First-principles data

Ni17 O24 [P2/m, no. 10] by r²SCAN+U -> Debye mean of the sound speeds 4.05 km/s, highest sound speed in any direction 7.91 km/s, lowest sound speed in any direction 3.01 km/s, acoustic impedance of a polycrystal 35.8 MRayl, least lattice thermal conductivity at 300 K by Cahill's model 1.35 W/(m K)
Nd2 O5 Pd1 Pt1 [P4<sub>1</sub>, no. 76] by r2SCAN -> Debye mean of the sound speeds 2.88 km/s, highest sound speed in any direction 5.77 km/s, lowest sound speed in any direction 2.13 km/s, acoustic impedance of a polycrystal 46.6 MRayl, least lattice thermal conductivity at 300 K by Cahill's model 0.90 W/(m K)
Be5 Pt1 Te6 [P4<sub>2</sub>/mmc, no. 131] by r2SCAN -> Debye mean of the sound speeds 2.56 km/s, highest sound speed in any direction 4.61 km/s, lowest sound speed in any direction 2.09 km/s, acoustic impedance of a polycrystal 25.2 MRayl, least lattice thermal conductivity at 300 K by Cahill's model 0.57 W/(m K)
cristobalite-type BAsO<sub>4</sub> [I-4, no. 82] by r2SCAN -> Debye mean of the sound speeds 3.97 km/s, highest sound speed in any direction 6.31 km/s, lowest sound speed in any direction 2.88 km/s, acoustic impedance of a polycrystal 20.9 MRayl, least lattice thermal conductivity at 300 K by Cahill's model 1.21 W/(m K)
Be1 Se4 Zn3 [P-43m, no. 215] by r2SCAN -> Debye mean of the sound speeds 2.89 km/s, highest sound speed in any direction 5.06 km/s, lowest sound speed in any direction 2.11 km/s, acoustic impedance of a polycrystal 24.2 MRayl, least lattice thermal conductivity at 300 K by Cahill's model 0.67 W/(m K)
Ba3 Ni2 O6 [R-3c, no. 167] by r²SCAN+U -> Debye mean of the sound speeds 3.13 km/s, highest sound speed in any direction 5.99 km/s, lowest sound speed in any direction 2.45 km/s, acoustic impedance of a polycrystal 34.7 MRayl, least lattice thermal conductivity at 300 K by Cahill's model 0.91 W/(m K)
YScO3 [P63cm] by r2SCAN -> Debye mean of the sound speeds 4.57 km/s, highest sound speed in any direction 7.87 km/s, lowest sound speed in any direction 3.73 km/s, acoustic impedance of a polycrystal 34.5 MRayl, least lattice thermal conductivity at 300 K by Cahill's model 1.24 W/(m K)
half-Heusler ZrPdPb by r2SCAN -> Debye mean of the sound speeds 2.55 km/s, highest sound speed in any direction 4.42 km/s, lowest sound speed in any direction 2.11 km/s, acoustic impedance of a polycrystal 43.6 MRayl, least lattice thermal conductivity at 300 K by Cahill's model 0.59 W/(m K)
Co1 Cu1 Hf2 Sn2 [P-4m2, no. 115] by r2SCAN -> Debye mean of the sound speeds 3.08 km/s, highest sound speed in any direction 4.92 km/s, lowest sound speed in any direction 2.69 km/s, acoustic impedance of a polycrystal 49.9 MRayl, least lattice thermal conductivity at 300 K by Cahill's model 0.74 W/(m K)
Li2 O9 Ta2 Te1 [R3c, no. 161] by r2SCAN -> Debye mean of the sound speeds 4.36 km/s, highest sound speed in any direction 7.18 km/s, lowest sound speed in any direction 3.53 km/s, acoustic impedance of a polycrystal 49.1 MRayl, least lattice thermal conductivity at 300 K by Cahill's model 1.37 W/(m K)
Cs1 Nb1 O5 Ti1 [Pnma, no. 62] by r²SCAN+D3 -> Debye mean of the sound speeds 3.13 km/s, highest sound speed in any direction 6.59 km/s, lowest sound speed in any direction 2.37 km/s, acoustic impedance of a polycrystal 25.2 MRayl, least lattice thermal conductivity at 300 K by Cahill's model 0.89 W/(m K)
O5 Sc2 Zr1 [Cmcm, no. 63] by r2SCAN -> Debye mean of the sound speeds 4.52 km/s, highest sound speed in any direction 8.43 km/s, lowest sound speed in any direction 2.64 km/s, acoustic impedance of a polycrystal 32.0 MRayl, least lattice thermal conductivity at 300 K by Cahill's model 1.23 W/(m K)
Ir1 P1 Te1 [Pca2<sub>1</sub>, no. 29] by r2SCAN -> Debye mean of the sound speeds 3.61 km/s, highest sound speed in any direction 5.92 km/s, lowest sound speed in any direction 2.97 km/s, acoustic impedance of a polycrystal 57.0 MRayl, least lattice thermal conductivity at 300 K by Cahill's model 0.85 W/(m K)